DFT results

Formula; Case; Functional; Result
HfW2(110)/Dy2O3(110) stack; -; r2SCAN+rVV10; "shortest interatomic distance across the interface 1.94 Å; interfacial dipole energy 1.82 eV"
Sn in place of Ge or Si at the interface of Ge on Si(001); 1.69×10¹⁴ per cm²; DFT (r2SCAN); "total energy with the impurity replacing Si in the interior of Si minus that with it at the main interface site 0.06 eV; energy at the substitutional site in the sixth Si atomic layer relative to the main interface site 0.06 eV; energy at the substitutional site in the third Si atomic layer relative to the main interface site 0.06 eV; site energy w.r.t. the main interface site (substitutional, 1st Si atomic layer) 0.02 eV; site energy w.r.t. the main interface site (substitutional, 1st Ge atomic layer) 0.06 eV; solute energy relative to the main interface site (Ge site, second atomic layer on the Ge side) 0.00 eV"